Computed values

orthorhombic Ta2Nb3C2N3 [Amm2], (001)-plane biaxial strain: +2%, cell clamped out of plane | LDA | D(E) averaged from about 0.2 eV below to about 0.2 eV above EF: 0.498 states/eV per atom | energy relative to the unstrained structure: 22.35 meV/atom | mean in-plane stress σ∥ (positive = tensile): 15.81 GPa
rhombohedral TiMoCN [R3m] | SCAN | D(E) averaged from about 0.2 eV below to about 0.2 eV above EF: 0.369 states/eV per atom | average band velocity magnitude at EF: 5.456 10⁵ m/s
monoclinic PdPt3Ge2Si2 [Pm] | vdW-DF-cx | D(E) averaged from about 0.2 eV below to about 0.2 eV above EF: 0.255 states/eV per atom
Fe3Pd [R-3m] | WC | D(E) averaged from about 0.2 eV below to about 0.2 eV above EF: 0.772 states/eV per atom | average band velocity magnitude at EF: 3.724 10⁵ m/s | spin polarization P close to the Fermi level: -49.45 % | largest on-site spin moment: 2.648 μ_B
WNbCN [P-6m2], on the lattice of HfNbCN | WC | D(E) averaged from about 0.2 eV below to about 0.2 eV above EF: 0.499 states/eV per atom | average band velocity magnitude at EF: 4.563 10⁵ m/s
orthorhombic LiSn2C4 [Amm2] | rev-vdW-DF2 | D(E) averaged from about 0.2 eV below to about 0.2 eV above EF: 0.256 states/eV per atom
monoclinic ZrW2Mo [P2/m], [001], [010] shear strain component = +1.5% | LDA | D(E) averaged from about 0.2 eV below to about 0.2 eV above EF: 0.773 states/eV per atom | average band velocity magnitude at EF: 5.032 10⁵ m/s
tetragonal TiNbRu2 [P4/mmm], under biaxial strain of +2% in the (001) plane | GGA-PBE | D(E) averaged from about 0.2 eV below to about 0.2 eV above EF: 0.979 states/eV per atom | average band velocity magnitude at EF: 3.291 10⁵ m/s | energy relative to the unstrained structure: 9.608 meV/atom | mean in-plane stress σ∥ (positive = tensile): 5.417 GPa
rhombohedral bismuth cobaltate [R3c], under biaxial strain of +2% in the (0001) plane | GGA-PBEsol (remark: doubtful: the average over energy may be far from the value at the Fermi level itself, and can even change the other way) | D(E) averaged from about 0.2 eV below to about 0.2 eV above EF: 0.332 states/eV per atom
rhombohedral TiIrO3 [R-3] | GGA-PBEsol | D(E) averaged from about 0.2 eV below to about 0.2 eV above EF: 0.603 states/eV per atom
trigonal PtMoCSn [P3m1], at a pressure of 12 GPa | GGA-PBEsol | D(E) averaged from about 0.2 eV below to about 0.2 eV above EF: 0.639 states/eV per atom
orthorhombic V3B4 [Immm] | LDA | D(E) averaged from about 0.2 eV below to about 0.2 eV above EF: 0.390 states/eV per atom